- PtCu2Sn8 (No. 12): r2SCAN meta-GGA ⟨q_Bader⟩(Pt) -1.12 e, ⟨q_Bader⟩(Cu) -0.15 e, ⟨q_Bader⟩(Sn) 0.18 e